B2GP-PLYP-D3(BJ)//ωB97X-D3(BJ) gives gaseous AsHI (name: hydridoiodoarsenic) (remark: not checked against measurements; probably a little low, as the bonds to iodine come out too short) a vertical electron affinity of 1.51 eV and an anion vertical detachment energy of 1.66 eV.

ωB97M-V//ωB97X-D3(BJ) predicts that gaseous W(CO)4(CNMe) (name: tetracarbonyl(methyl isocyanide)tungsten) (remark: not checked against measurements) has a vertical electron affinity of 1.29 eV, an adiabatic electron affinity of 1.59 eV and an anion vertical detachment energy of 2.09 eV.

ωB97M-V//ωB97X-D3(BJ) predicts that gaseous FeCp(OH) (name: (cyclopentadienyl)(hydroxo)iron) (remark: not checked against measurements) has a vertical electron affinity of 0.52 eV, an adiabatic electron affinity of 0.67 eV and an anion vertical detachment energy of 0.82 eV.

PBE0-D3(BJ)//ωB97X-D3(BJ) predicts that gaseous Ru(OMe) (name: methoxoruthenium) (remark: not checked against measurements; not a one-electron transition, so may not be a spectrum's first strong band) has a vertical electron affinity of 0.70 eV.